Computed values

According to r2SCAN meta-GGA, Ta₃CoBi (space group P2₁/m) has a mean distance between the Ta site and its first-shell neighbors of 2.820 Å.
According to r²SCAN-L, K₂AcBiS₄ (space group P2/m) (remark: doubtful: it includes the strain energy of another functional's geometry) has a ΔEf of -1.53 eV/atom.
At the DFT (PBEsol) level, AgGaSe₂ (silver selenogallate) (space group P3m1) shows a ΔEf of -0.29 eV/atom. As measured, AgGaSe2 (I-42d) has a formation enthalpy of -239.4 kJ/mol (298 K, EMF).
According to DFT (PBEsol), TaCrIr₆ (space group P4/mmm) has a ρ of 20.38 g/cm3, an average nearest-neighbour interatomic distance of 2.679 Å, an a of 5.434 Å, a lattice parameter c of 3.826 Å and an avg. NN distance at the Ta site (12 neighbors) of 2.734 Å.